DFT results

1. Mo₂VC₃ [P-6m2]: SevenNet-l3i5 (machine-learned potential) energy of formation -0.2 eV/atom
2. carbon dioxide (CO₂) [Fm-3m]: DFT-PBE (remark: doubtful: it includes the strain energy of another functional's geometry) energy of formation 2.1 eV/atom
3. Ga₁₂FeNd₄ [Im-3m]: DFT-PBE energy of formation -0.5 eV/atom
4. InAu [P3m1]: revTPSS (remark: doubtful: it includes the strain energy of another functional's geometry) energy of formation 0.0 eV/atom; vs observed: InAu (phase not stated): formation enthalpy = -10.8 kcal/mol (298.15 K)
5. FeCrAs [P-62m]: SevenNet-0 (machine-learned potential) (remark: not the ground state) energy of formation -0.2 eV/atom
6. Pb3GeSn2 [Imm2]: MS2 energy of formation 0.2 eV/atom
7. LaPbAlTiO6 [P4/nmm]: AM05 (remark: doubtful: it includes the strain energy of another functional's geometry) energy of formation -2.9 eV/atom
8. NiMgClBr₃, 2D sheet: WC (remark: doubtful: it includes the strain energy of another functional's geometry) energy of formation -1.2 eV/atom
9. cadmium hexafluorozirconate (CdZrF₆) [R-3m]: SevenNet-l3i5 (machine-learned potential) energy of formation -2.7 eV/atom
10. PZT 50/50 (Pb₂ZrTiO₆) [Amm2]: SevenNet-0 (machine-learned potential) energy of formation -2.4 eV/atom
11. BiLiS₃ [R-3c]: r²SCAN+D4 (remark: doubtful: it includes the strain energy of another functional's geometry) energy of formation -0.3 eV/atom
12. Al₂GaCaAs [P3m1]: PET-OMAD-S (machine-learned potential) energy of formation -0.4 eV/atom
13. ZrBaTe₃ [P6₃/mmc]: PW91 (remark: doubtful: it includes the strain energy of another functional's geometry) energy of formation -1.3 eV/atom
14. W2MoReS8 [P3m1]: rVV10 energy of formation -0.8 eV/atom
15. Zr₂GeO₆ [P-3m1]: SevenNet-0 (machine-learned potential) energy of formation -2.5 eV/atom
16. MoSnS₄ [Cm]: r²SCAN+D3(BJ) energy of formation -0.5 eV/atom
17. CdSrO₂ [P4/mmm]: MACE-MPA-0 (machine-learned potential) energy of formation -2.0 eV/atom
18. Pb3ZrSn2O9 [P4/mmm]: MACE-MPA-0 (machine-learned potential) energy of formation -1.8 eV/atom
19. C49 titanium disilicide [Cmcm]: PW91 (remark: doubtful: it includes the strain energy of another functional's geometry) energy of formation -0.5 eV/atom; vs observed: TiSi2 (Fddd): formation enthalpy = -42.9 kcal/mol (298 K)
20. ZrMoN2 [R-3m]: DFT-PBE energy of formation -1.0 eV/atom
21. Cu2InScO4 [P2/m]: PW91 energy of formation -1.8 eV/atom
22. Al₂Ga₃P₂Sb₃ [Cm]: PET-OMat-S (machine-learned potential) energy of formation -0.3 eV/atom
23. LaLiOS [P4/nmm]: vdW-DF-cx energy of formation -2.7 eV/atom
24. TaMnC₂ [Amm2]: PW91 (remark: doubtful: it includes the strain energy of another functional's geometry) energy of formation 0.5 eV/atom
25. Zr₂Hf₂CN₃ [R-3m]: PET-OMat-S (machine-learned potential) energy of formation -1.6 eV/atom
26. t-zirconium dioxide: DFT-PBE energy of formation -3.6 eV/atom; vs observed: ZrO2 (monoclinic, P21/c): formation enthalpy = -258.1 kcal/mol
27. SrBVO₅ [P3₁21]: PBE+U energy of formation -2.9 eV/atom
28. hexagonal GST-147: rev-vdW-DF2 energy of formation -0.1 eV/atom; vs observed: formation enthalpy = -135.32 kJ/mol, or -0.11687 eV/atom (layered tetradymite-like, 298 K, silver-saturated, extrapolated from 455-505 K, EMF of galvanic cells)
29. Pt2PdNiGe4 [Pm]: rSCAN (remark: doubtful: it includes the strain energy of another functional's geometry) energy of formation -0.4 eV/atom
30. In₇P [P-6m2]: DFT-PBEsol energy of formation 0.1 eV/atom
31. GaIn₃S₆ [R3]: DFT-PBEsol energy of formation -0.6 eV/atom
32. HfMg₂SiO₆ [R3]: DFT-PBE energy of formation -2.9 eV/atom